Computed values

At the r²SCAN level, the (10-11) facet of hcp Er (outermost layer Er, subsurface Er) shows an E_vac − EF of 3.20 eV. When Er (A3 (hcp), P63/mmc) is measured, the work function is 3.12 eV (thermionic).